DFT results

Formula	Space group	System	Functional	DOS within ~0.4 eV of E_F [states/eV per atom]
Ag4PtAu	P-3m1	3 + 3 superlattice	LDA	0.324
Ti2CoRhCu2	Amm2	1 + 1 superlattice	GGA-PBEsol	0.512